Computed values

AgIn4(110) slab [I4/m, #87], 4.9 Å slab by HSE06 → work function φ 4.32 eV
Ga4AlP3As2 [F222, #22] by PBEsol (remark: doubtful: it relaxed to a cell whose proportions differ from the given one's by over 8%) → average volume per atom 21.1 Å³ per atom
Y6As4PBi [C2/m, #12] by r²SCAN → As–neighbour distance averaged over the 6 closest atoms 2.930 Å, P–neighbour distance averaged over the 6 closest atoms 2.888 Å
Y3MnAl3SiGe [P-6] by PBEsol → transverse elastic wave velocity in the polycrystal 3.829 km s⁻¹, elastic-constant Debye temperature T_D 472.6 K